Simulation summary

Compound & Space group & Case & Functional & Remark & Result \\
\hline
monoclinic HfO2 & P21/c & interstitial Ru, net spin 1 μB at charge -1 and 0 μB at charge -2 & hybrid DFT (HSE06) & one charge is never the lowest (negative U); such barriers missed their lab check, and real ones can be far lower & classical capture barrier from the configuration-coordinate curves (electron capture at charge -1) 0.00 eV; Marcus capture barrier (electron capture at charge -1) 0.00 eV \\
β-silicon nitride & P6₃/m & Ta-on-Si substitution (Ta(Si)), net spin 1 μB at charge 0 and 0 μB at charge -1 & DD-r²SCAN & the spin is unsure; a lower electronic state was found; such barriers missed their lab check, and real ones can be far lower & classical capture barrier from the configuration-coordinate curves (electron capture at charge 0) 0.42 eV; Marcus capture barrier (electron capture at charge 0) 0.14 eV \\